DFT results

Ti2AlC (titanium aluminum carbide) (P6_3/mmc), V_C–Ar complex, Ar adjacent to 6 Ti by r2SCAN+rVV10 on rescaled r2SCAN geometries (remark: not checked against measurements) => ZPE-uncorrected E_bind(Ar_i–vacancy) with attraction taken as positive 0.46 eV, trapping energy of interstitial argon at the vacancy (positive if trapping is favourable, including r2SCAN zero-point energy) 0.45 eV
CoAl intermetallic (Pm-3m), V_Co–Ar complex, Ar adjacent to 8 Al and 6 Co by PBEsol on rescaled r2SCAN geometries (remark: not checked against measurements; run without spin, though r2SCAN would give the crystal moments; the small cell strains the interstitial, raising its energy) => ZPE-uncorrected E_bind(Ar_i–vacancy) with attraction taken as positive 5.09 eV, trapping energy of interstitial argon at the vacancy (positive if trapping is favourable, including r2SCAN zero-point energy) 5.12 eV